Simulation summary

[DFT-LDA] YNbO4 (yttrium orthoniobate) [#65], at 2.5 GPa: directionally averaged hole effective mass (harmonic mean) = 2.250 mₑ
[DFT (PBEsol)] BaO6PbZr2 [#25], +3% biaxial strain in the (100) plane: average electron effective mass = 0.71 mₑ
[AM05+SOC] hcp iridium, -2% biaxial strain in the (0001) plane: calculated band-gap energy = 0.00 eV; vs expt.: unstrained Ir (fcc, Fm-3m): band gap = 0 eV (a metal, no gap)
[LAK] F6LuY [#10]: directionally averaged hole effective mass (harmonic mean) = 2.977 mₑ